DFT results

Formula; Space group; Theory; Remark; Energy of mixing from Mn2Fe2Pd3 and Mn2Fe2Ni3 in the Imm2 structure [meV/atom]
Mn2Fe2NiPd2; I4mm, #107; DFT (PBEsol); doubtful: the cell and its end members may not have kept one structure; 31.80